Simulation summary

| formula | system | functional | normal stress (at 0% strain) [GPa] | normal stress (at 3% strain) [GPa] | normal stress (at 6% strain) [GPa] | normal stress (at 9% strain) [GPa] | normal stress (at 12% strain) [GPa] | normal stress (at 13.5% strain) [GPa] |
|---|---|---|---|---|---|---|---|---|
| interstitial H at the Σ5 (310)[001] symmetric tilt grain boundary in fcc Cu | 1 H atom per 0.20 nm² of GB, loaded normal to the GB at 0 K, lateral dimensions fixed, 40-site bicrystal, minimum width 3.6 Å, GB spacing 12 Å, strain relative to the clean bicrystal length, tension positive | RPBE | -1.1 | 3.2 | 6.0 | 8.8 | 10.9 | 11.2 |